Computed values

Cu5 Se3 Tl1 [P42/mnm]; PET-MAD corrected by r2SCAN, by classical dynamics (remark: the mean slope of a curved Arrhenius plot); activation energy of copper self-diffusion in the defect-free crystal from molecular dynamics with a DFT-corrected interatomic potential: 0.59 eV